Computed values

formula, symmetry, case, theory, result
Ni2PtCo2, -, "thin (10-11)-oriented layer, slab thickness of about 9 Å, indexed in the ordered cell, Co atoms nearest the surface replaced with Pd", DFT-PBEsol, mean nearest-neighbour (NN) spacing 2.428 angstrom; thickness between the outermost atoms 8.316 angstrom; distance from a substituted site to the nearest host atom in the film 2.525 angstrom
Pt5Cu, C2/m, "(110) surface, 5.3 Å film", DFT-r2SCAN, mean nearest-neighbour (NN) spacing 2.601 angstrom; film thickness measured between the outermost atomic centers 4.182 angstrom; minimum nearest-neighbour distance 2.590 angstrom
TaZrSi, -, "thin (001)-oriented layer, slab thickness of about 7 Å, indexed in the ordered cell, Zr atoms nearest the surface replaced with Nb", DFT-PBEsol, mean nearest-neighbour (NN) spacing 2.702 angstrom; thickness between the outermost atoms 4.452 angstrom; distance from a substituted site to the nearest host atom in the film 2.705 angstrom
ordered Sc0.2In0.8N, -, "thin (100)-oriented layer, around 7 Å thick, {310} surface in the parent cubic setting, substitutional Y on the outermost In sites", DFT-PBEsol, mean nearest-neighbour (NN) spacing 2.174 angstrom; thickness between the outermost atoms 7.758 angstrom; distance from a substituted site to the nearest host atom in the film 2.250 angstrom
Bi2SnHg(11-20) slab, "R-3m, no. 166", 6.6 Å slab, DFT-r2SCAN, mean nearest-neighbour (NN) spacing 2.992 angstrom; film thickness measured between the outermost atomic centers 5.042 angstrom; minimum nearest-neighbour distance 2.900 angstrom
Mo3TaS4Se4, "Pm, no. 6", "nanosheet, 1-layer-thick film", r²SCAN+D3(BJ), mean nearest-neighbour (NN) spacing 2.447 angstrom; thickness between the outermost atoms 3.491 angstrom; cell parameter a 3.290 angstrom; unit-cell parameter b 11.37 angstrom
YSc8, I4/mmm, "(110) surface, 6.9 Å film", DFT-r2SCAN, mean nearest-neighbour (NN) spacing 3.173 angstrom; film thickness measured between the outermost atomic centers 4.452 angstrom; minimum nearest-neighbour distance 3.144 angstrom
SnCd2Cs2Te4(010) slab, "C2/m, no. 12", 9.3 Å slab, DFT-HSE06, mean nearest-neighbour (NN) spacing 3.011 angstrom; film thickness measured between the outermost atomic centers 7.428 angstrom; minimum nearest-neighbour distance 2.679 angstrom
Al3Au4(110) slab, "I4/mmm, no. 139", 7.3 Å slab, DFT-r2SCAN, mean nearest-neighbour (NN) spacing 2.605 angstrom; film thickness measured between the outermost atomic centers 5.136 angstrom; minimum nearest-neighbour distance 2.560 angstrom
CdTe(100) slab, "Pmmn, no. 59", 11.5 Å slab, DFT-r2SCAN, mean nearest-neighbour (NN) spacing 2.803 angstrom; film thickness measured between the outermost atomic centers 9.694 angstrom; minimum nearest-neighbour distance 2.764 angstrom
InSc2N3(100) slab, "P4/nmm, no. 129", 8.0 Å slab, DFT-r2SCAN, mean nearest-neighbour (NN) spacing 2.174 angstrom; film thickness measured between the outermost atomic centers 6.473 angstrom; minimum nearest-neighbour distance 2.097 angstrom
Y2SiS(110) slab, "I4_1/amd, no. 141", 9.9 Å slab, DFT-r2SCAN, mean nearest-neighbour (NN) spacing 2.788 angstrom; film thickness measured between the outermost atomic centers 8.393 angstrom; minimum nearest-neighbour distance 2.722 angstrom